First-principles data

According to B3LYP-D4/C-PCM, the second transition state in the aqueous cleavage of the Si-C bond of Si(OH)3-CH2F (a cluster model of a low-k film, as made or after a plasma) by water (3 further explicit waters, in pure water, associative path; at this point: Si-C breaks and 2 H transfers) has a Si-C distance (bond to the leaving group) of 2.768 Å and a magnitude of the imaginary frequency of 349 cm-1.

According to ωB97X-D3(BJ), the transition structure for formation of SiH2ClCH3 and SiH3CH3 via gas-phase ligand exchange of SiHCl(CH3)2 with SiH4 (singlet path) has a Si-C distance (breaking bond) of 2.11 Å, a Si-C Mayer bond order (breaking bond) of 0.59, a Si-H distance (breaking bond) of 1.76 Å, a Si-H Mayer bond order (breaking bond) of 0.38, a Si-H distance (forming bond) of 1.63 Å and a Si-H Mayer bond order (forming bond) of 0.52.

According to B3LYP-D4/C-PCM, the second transition state in the aqueous cleavage of the Si-C bond of Si(OH)3-CH3 (a cluster model of a low-k organosilicate) by F⁻ (no further explicit waters, etchant at 1 mol/L, associative path; at this point: Si-C breaks and H transfer) has a Si-C distance (bond to the leaving group) of 2.707 Å and a magnitude of the imaginary frequency of 663 cm-1.

According to B3LYP-D4/C-PCM, the third transition state in the aqueous cleavage of the Si-C bond of SiF3-CH2F (a cluster model of a low-k film, as made or after a plasma) by acid hydrolysis with H3O⁺ (3 further explicit waters, etchant at 1 mol/L, associative path; at this point: Si-O forms, Si-C breaks and H transfer) has a Si-C distance (bond to the leaving group) of 2.106 Å, a magnitude of the imaginary frequency of 1207 cm-1, a Si-O distance (forming bond) of 3.029 Å and an angle between the forming bond and the bond to the leaving group of 58 degrees.

At the B3LYP-D4/C-PCM level, the first transition state in the aqueous cleavage of the Si-C bond of Si(OSiH3)2(OH)-CH3 (a cluster model of a low-k organosilicate) by OH⁻ with N(CH3)4⁺ (3 further explicit waters, etchant at 1 mol/L, its parts already together, associative path; at this point: Si-O forms) shows a Si-C distance (bond to the leaving group) of 1.856 Å, a magnitude of the imaginary frequency of 125 cm-1, a Si-O distance (forming bond) of 2.464 Å and an angle between the forming bond and the bond to the leaving group of 82 degrees.

According to B3LYP-D4/C-PCM, the intermediate in the aqueous cleavage of the Si-C bond of Si(OH)3-C2H5 (a cluster model of a low-k film, as made or after a plasma) by acid hydrolysis with H3O⁺ (3 further explicit waters, etchant at 1 mol/L, dissociative path; at this point: with the bond broken and nothing in its place) has a Si-C distance (bond to the leaving group) of 2.782 Å.